First-principles data

DFT (r2SCAN) predicts that Si substituting for As in Cs3Na3As2 in R-3m (1 in 8) (remark: doubtful) has a maximum atom-resolved spin moment of 0.455 Bohr magnetons. r2SCAN+D3(BJ) predicts that ZnPVO5 in #15 has a maximum atom-resolved spin moment of 1.608 Bohr magnetons. hybrid DFT (HSE06) predicts that a (001) slab of Pb2RuBiO6 (about 8 Å thick (on the ordered crystal's own axes), with Ba for the outermost Pb) has a maximum atom-resolved spin moment of 1.666 Bohr magnetons. DFT (LDA) predicts that Cu4CoSnSiS7 in #1 (remark: not the ground state) has a maximum atom-resolved spin moment of 1.923 Bohr magnetons. EV93 predicts that RbFeS2O8 in #147 (remark: not the ground state) has a maximum atom-resolved spin moment of 4.098 Bohr magnetons. DFT (r2SCAN) predicts that RuAgF6 in #148 has a maximum atom-resolved spin moment of 2.101 Bohr magnetons. PBEsol+SOC predicts that Nd2O2S in #164 has a maximum atom-resolved spin moment of 2.776 Bohr magnetons and a largest single-atom μ_orb (magnitude) of 2.049 Bohr magnetons. vdW-DF-cx gives a 2D sheet of rhombohedral CrCl3 (2 layers) a maximum atom-resolved spin moment of 2.955 Bohr magnetons. DFT (r2SCAN) gives the (110) surface of RuCo2Al3 in P4/mmm (4.1 Å film) (remark: doubtful) a maximum atom-resolved spin moment of 1.515 Bohr magnetons. revPBE0 predicts that a neutral O vacancy (site 3 of 8) in ScAlNb2O8 in Cm (36-atom cell) (remark: doubtful: the result may have an error that comes from the set-up or the analysis) has a maximum atom-resolved spin moment of 0.636 Bohr magnetons. hybrid DFT (HSE06) predicts that CuMn2S4 in Fd-3m has a maximum atom-resolved spin moment of 3.680 Bohr magnetons. DFT (PBEsol) gives a (1 0 0) slab of Li2TlMnBr6 in #2 (20.8 Å film) a maximum atom-resolved spin moment of 3.839 Bohr magnetons. r2SCAN+D4 gives In12Ga3SiN14 in I-4 a maximum atom-resolved spin moment of 0.255 Bohr magnetons. DFT (r2SCAN) gives the (100) surface of V2AgO6 in P-1 (3.5 Å film) (remark: doubtful) a maximum atom-resolved spin moment of 0.457 Bohr magnetons. DFT (PBEsol) predicts that Ru at the Nb position in KNbO3 in #99 (1 in 8) (remark: doubtful: differences from other cells or methods may come from unequal k-meshes, smearings or other settings) has a maximum atom-resolved spin moment of 1.409 Bohr magnetons. DFT (PBEsol) predicts that a neutral N vacancy (4-fold site) in Li4Sr3Ge2N6 in C2/m (45-atom cell) (remark: doubtful: the result may have an error that comes from the set-up or the analysis) has a maximum atom-resolved spin moment of 0.046 Bohr magnetons. DFT (r2SCAN) predicts that Mn at the In position in ZB InAs (6.25% Mn) has a maximum atom-resolved spin moment of 4.109 Bohr magnetons. DFT (LDA) predicts that a (1 0 0) slab of Sr3Cr2O8 in #5 (8.6 Å film) has a maximum atom-resolved spin moment of 1.469 Bohr magnetons. hybrid DFT (HSE06) predicts that Cr4BiSe8 in #166 has a maximum atom-resolved spin moment of 3.126 Bohr magnetons. DFT (PBEsol) gives a (0 1 0) slab of Ca5MnP4 in #8 (8.1 Å film) (remark: not the ground state) a maximum atom-resolved spin moment of 3.535 Bohr magnetons. optPBE-vdW predicts that Cs2ReFBr5 in I4mm (remark: not the ground state) has a maximum atom-resolved spin moment of 2.366 Bohr magnetons. hybrid DFT (HSE06) gives SrPuO4 in #166 a maximum atom-resolved spin moment of 2.436 Bohr magnetons. HISS predicts that a (10-10) film of AgTl2VCl6 (about 12 Å thick (on the ordered crystal's own axes), with Br for the outermost Cl) has a maximum atom-resolved spin moment of 1.834 Bohr magnetons. r2SCAN+SOC predicts that NaCrSe2 in #160 has a maximum atom-resolved spin moment of 3.171 Bohr magnetons and a largest single-atom μ_orb (magnitude) of 0.003 Bohr magnetons. Experiment gives NaCrSe2 (R-3m) an ordered moment of 2.36 μB (for Cr, powder neutron diffraction). DFT (r2SCAN) gives Co2Pt2NiAl in #99 a maximum atom-resolved spin moment of 2.184 Bohr magnetons. PBEsol+SOC gives a neutral missing Ga atom (site 3 of 3) in Ga3Al3P4As2 in #8 (36-atom cell) a maximum atom-resolved spin moment of 0.191 Bohr magnetons and a largest single-atom μ_orb (magnitude) of 0.001 Bohr magnetons. DFT (PBEsol) predicts that a neutral missing La atom (site 1 of 2) in NaLa2TaO6 in #146 (30-atom cell) (remark: doubtful: the cell, or its vacuum, may be too small for this result) has a maximum atom-resolved spin moment of 0.929 Bohr magnetons. B3LYP predicts that a neutral P vacancy in NaGeP in R3m (48-atom cell) has a maximum atom-resolved spin moment of 0.100 Bohr magnetons. r2SCAN+rVV10 predicts that a (1 1 0) slab of CoNiCu3Al5 in #99 (6.2 Å film) has a maximum atom-resolved spin moment of 1.284 Bohr magnetons. DFT (PBEsol) predicts that a (0001) slab of PuCl3 in #176 (4.2 Å film) has a maximum atom-resolved spin moment of 4.678 Bohr magnetons. TM predicts that a 2D sheet of CrSeI in #11 (2 layers) has a maximum atom-resolved spin moment of 3.056 Bohr magnetons. HSE12s gives a (1 0 0) slab of Fe2TlSe2 in #139 (7.2 Å film) a maximum atom-resolved spin moment of 3.334 Bohr magnetons.